The reaction HfCl2* + 2 F* → Hf vacancy + HfF2Cl2(g) at a top Hf atom (originally bonded to already come out onto the surface, 6.3 Å from its site, and has 6 F) on fluorine-terminated m-HfO₂(1̄11) with a F surface density of 18.3 nm⁻² (1.31 nm² cell of a rebuilt version of the surface) was studied in ωB97M-V//r2SCAN+rVV10 (remark: not checked against measurements; the surface has many rebuilt forms, and lower ones may exist; the surface is metastable, as it has a lower form), where its energy change on desorption of the etch product equals 2.88 eV.
The reaction Al(NMe2)* + 2 F* → Al vacancy + AlF2(NMe2)(g) at a top Al atom (originally bonded to 3 O and 3 F) on surface-fluorinated α-Al₂O₃(0001), 15.3 F nm⁻² (in-plane supercell area: 1.37 nm2) was studied in r2SCAN+rVV10 (remark: not checked against measurements), where its energy change on desorption of the etch product equals 3.75 eV.
Within HSE06-D3(BJ)//r2SCAN+rVV10, the reaction La(CH3)* + 2 Cl* → La vacancy + LaCl2(CH3)(g) at a top La atom (originally bonded to 8 Cl) on (101̄0) LaCl₃ surface (in-plane supercell area: 1.96 nm2) (remark: not checked against measurements) is found to have an energy change on desorption of the etch product of 4.86 eV.
Within RPBE//r2SCAN+rVV10, the reaction GaCl2* + F* → Ga vacancy + GaFCl2(g) at a top Ga atom (originally bonded to 6 F) on GaF3(01-12) at its sixfold site (2.01 nm² cell) (remark: not checked against measurements; a state may be metastable) is found to have an energy change on desorption of the etch product of 0.92 eV.
The reaction Sn(HCOO)2* + 2 F* → Sn vacancy + SnF2(HCOO)2(g) at a top Sn atom (originally bonded to 5 O and 1 F) on fluorinated rutile SnO₂(110) (9.3 F/nm²) (in-plane supercell area: 1.29 nm2) was studied in HSE06-D3(BJ)//r2SCAN+rVV10 (remark: not checked against measurements; a state may be metastable; sensitive to the slab's thickness), where its energy change on desorption of the etch product equals 4.32 eV.
The reaction Al(py)2* + 3 F* → AlF3(py)2(g) (py = pyridine) at the added Al atom (originally bonded to 5 F) on α-AlF₃(011̄2) + 1 AlF₃ (in-plane supercell area: 1.92 nm2) was studied in HSE06-D3(BJ)//r2SCAN+rVV10 (remark: not checked against measurements; a state may be metastable; crowded by its periodic images), where its energy change on desorption of the etch product equals 3.52 eV.
The reaction Ti(OCH3)4* + 4 H* (on O) → Ti vacancy holding 4 H + Ti(OCH3)4(g) at a top Ti atom (originally bonded to 5 O) on bare rutile TiO2(110) (1.15 nm² cell) was studied in rev-vdW-DF2//r2SCAN+rVV10 (remark: not checked against measurements; a state may be metastable; sensitive to the slab's thickness), where its energy change on desorption of the etch product equals 2.74 eV.
The reaction Zr(HCOO)* + 3 F* → Zr vacancy + ZrF3(HCOO)(g) at a top Zr atom (originally bonded to 6 F) on β-ZrF4(-111) (1.80 nm² cell) was studied in RPBE//r2SCAN+rVV10 (remark: not checked against measurements), where its energy change on desorption of the etch product equals 0.24 eV.
Within RPBE//r2SCAN+rVV10, the reaction AlCl3* → Al vacancy + AlCl3(g) at a top Al atom (originally bonded to 4 F and 2 O) on non-crystalline AlOF (1.39 nm² cell of a rebuilt version of the surface) (remark: not checked against measurements; a state may be metastable; one site of one small amorphous model) is found to have an energy change on desorption of the etch product of 1.62 eV.
The reaction Zn(HCOO)2* → Zn vacancy + Zn(HCOO)2(g) at a top Zn atom (originally bonded to 4 Cl) on δ-ZnCl2(100) (1.82 nm² cell) was studied in ωB97M-V//r2SCAN+rVV10 (remark: not checked against measurements), where its energy change on desorption of the etch product equals 2.93 eV.
The reaction Cu(NH3)2* + 2 Cl* → Cu vacancy + CuCl2(NH3)2(g) at a top Cu atom (originally bonded to 4 Cl) on CuCl2(001) (1.67 nm² cell) was studied in r2SCAN+rVV10 (remark: not checked against measurements; a lower magnetic state may exist; a state may be metastable), where its energy change on desorption of the etch product equals 1.99 eV.
Within HSE06-D3(BJ)//r2SCAN+rVV10, the reaction Hf(HCOO)* + 3 F* → HfF3(HCOO)(g) at the added Hf atom (originally bonded to 6 F) on HfF₄(100) + 1 HfF₄ unit (in-plane supercell area: 1.52 nm2) (remark: not checked against measurements) is found to have an energy change on desorption of the etch product of 2.37 eV.